We ran PBEsol on HSE06 geometries on a nearest-neighbor B(Si)–S(Si) pair in elemental silicon (charge 0, spin 1/2, about C3v symmetry, nucleus: Si with 4 Si at 2.35 to 2.38 Å, 3.79 Å from the atom with the most spin, mean of 6 alike) (remark: probably depends on the cell's size) and found that its spin-up minus spin-down electron count in the atom's Voronoi cell is 0.011 electrons.

When C on O's site next to a vacancy of O in monoclinic HfO2 (P21/c) (charge +1, spin 1/2, on the O site with 4 Hf at a mean 2.20 Å and the O site with 3 Hf at a mean 2.08 Å, about C1 symmetry, nucleus: Hf with 5 O at 2.04 to 2.17 Å and 1 C at 2.16 Å, 2.16 Å from the atom with the most spin) is calculated with PBEsol on HSE06 geometries (remark: this charge is never the stable one), the spin-up minus spin-down electron count in the atom's Voronoi cell is 0.025 electrons.

We ran DD-PBE0 on HSE06 geometries on a nearest-neighbor Al(Si)–N(O) pair in low quartz (silicon dioxide) (charge +1, spin 1/2, about C1 symmetry, nucleus: Si with 4 O at 1.59 to 1.65 Å, 4.19 Å from the atom with the most spin) and found that its spin-up minus spin-down electron count in the atom's Voronoi cell is 0.001 electrons.

We ran DD-PBE0 on HSE06 geometries on the point defect Sb(N) in beta-trisilicon tetranitride (charge -1, spin 1/2, on the N site with 3 Si at a mean 1.74 Å, about Cs symmetry, nucleus: Si with 4 N at 1.73 to 1.74 Å, 4.59 Å from the atom with the most spin) (remark: this charge is never the stable one) and found that its spin-up minus spin-down electron count in the atom's Voronoi cell is 0.018 electrons.

We ran r2SCAN on HSE06 geometries on the point defect Bᵢ in 4H-carborundum (4H polytype, charge +2, spin 1/2, about C3v symmetry, nucleus: Si with 4 C at 1.88 to 1.91 Å, 3.93 Å from the atom with the most spin, mean of 3 alike) and found that its spin-up minus spin-down electron count in the atom's Voronoi cell is 0.004 electrons.

We ran hybrid DFT (HSE06) on Cl on O's site next to a vacancy of O in monoclinic ZrO2 (P21/c) (charge -2, spin 1/2, on the O site with 4 Zr at a mean 2.21 Å and the O site with 3 Zr at a mean 2.09 Å, about C1 symmetry, nucleus: Zr with 6 O at 2.06 to 2.26 Å, 3.47 Å from the atom with the most spin) and found that its spin-up minus spin-down electron count in the atom's Voronoi cell is 0.111 electrons, its s-projected spin magnetization within the atom's PAW sphere is 0.010 electrons, its p-orbital spin population in the atom's PAW sphere is 0.002 electrons and its N_d↑ − N_d↓ in the atom's PAW sphere is 0.061 electrons.

When a nearest-neighbor F(O)–V(Sn) pair in rutile stannic oxide (P4₂/mnm, #136) (charge -2, spin 1/2, about C1 symmetry, nucleus: Sn with 6 O at 1.93 to 2.12 Å, 2.1 Å from the atom with the most spin) is calculated with PBEsol on HSE06 geometries, the spin-up minus spin-down electron count in the atom's Voronoi cell is -0.006 electrons.

When C on O's site next to N on O's site in α-Al2O3 (R-3c) (charge +2, spin 1/2, about C1 symmetry, nucleus: Al with 5 O at 1.86 to 2.00 Å and 1 N at 1.96 Å, 2.86 Å from the atom with the most spin) is calculated with PBEsol on HSE06 geometries, the spin-up minus spin-down electron count in the atom's Voronoi cell is 0.012 electrons.

When the point defect Cuᵢ in zinc-blende Si₀.₅Ge₀.₅ (an ordered alloy, charge 0, spin 1/2, about Td symmetry, nucleus: Ge with 4 Si at 2.40 to 2.43 Å and 1 Cu at 2.80 Å, 2.8 Å from the atom with the most spin, mean of 6 alike) is calculated with PBEsol on HSE06 geometries (remark: probably depends on the cell's size), the spin-up minus spin-down electron count in the atom's Voronoi cell is 0.010 electrons.

We ran DD-PBE0 on HSE06 geometries on the point defect N(O) in cubic yttrium(III) oxide (Ia-3, #206) (charge 0, spin 1/2, about C1 symmetry, nucleus: Y with 5 O at 2.24 to 2.35 Å and 1 N at 2.32 Å, 2.32 Å from the atom with the most spin) and found that its spin-up minus spin-down electron count in the atom's Voronoi cell is -0.003 electrons.

When the point defect Sb(Si) in sinoite (disilicon dinitride oxide) (charge 0, spin 1/2, about C1 symmetry, nucleus: Si with 1 O at 1.64 Å and 3 N at 1.71 to 1.73 Å, 3.09 Å from the atom with the most spin) is calculated with PBEsol on HSE06 geometries, the spin-up minus spin-down electron count in the atom's Voronoi cell is 0.003 electrons.

When a nearest-neighbor V(O)–V(O) pair in hexagonal lanthanum(III) oxide (charge +1, spin 1/2, on the O site with 6 La at a mean 2.73 Å and the O site with 4 La at a mean 2.39 Å, about Cs symmetry, nucleus: La with 6 O at 2.35 to 2.71 Å, with the most spin) is calculated with hybrid DFT (HSE06), the spin-up minus spin-down electron count in the atom's Voronoi cell is 0.167 electrons, the s-projected spin magnetization within the atom's PAW sphere is 0.004 electrons, the p-orbital spin population in the atom's PAW sphere is 0.011 electrons, the N_d↑ − N_d↓ in the atom's PAW sphere is 0.032 electrons and the f component of the site's PAW-sphere spin magnetisation is 0.006 electrons.

We ran r2SCAN on HSE06 geometries on a nearest-neighbor V(Hf)–V(O) pair in ordered Hf₀.₅Zr₀.₅O₂ (Pc, #7) (polar orthorhombic phase, Hf and Zr in alternate (001) planes, charge -3, spin 1/2, on the O site with 2 Hf and 1 Zr at a mean 2.11 Å, about C1 symmetry, nucleus: Hf with 7 O at 2.04 to 2.24 Å, 3.4 Å from the atom with the most spin) and found that its spin-up minus spin-down electron count in the atom's Voronoi cell is 0.005 electrons.

We ran r2SCAN on HSE06 geometries on the point defect V(Ga) in gallium(III) phosphide (charge -2, spin 1/2, about C3v symmetry, nucleus: Ga with 4 P at 2.36 to 2.37 Å, 5.93 Å from the atom with the most spin, mean of 3 alike) and found that its spin-up minus spin-down electron count in the atom's Voronoi cell is 0.006 electrons.

When As on Ga's site in zinc-blende GaAs (F-43m) (charge +1, spin 1/2, about Td symmetry, nucleus: Ga with 4 As at 2.44 to 2.47 Å, 2.47 Å from the atom with the most spin, mean of 12 alike) is calculated with PBEsol on HSE06 geometries, the spin-up minus spin-down electron count in the atom's Voronoi cell is 0.007 electrons.